{"compound": "trigonal WMo2N3", "space_group": "P-3m1", "method": "DFT (PBEsol)", "lattice constant a [Å]": 2.833, "lattice constant c [Å]": 17.03, "density [g/cm³]": 11.72, "mean distance to the nearest neighbour [Å]": 2.160, "shortest distance from Mo to its first shell of neighbours [Å]": 2.154, "longest distance from Mo to its first shell of neighbours [Å]": 2.180}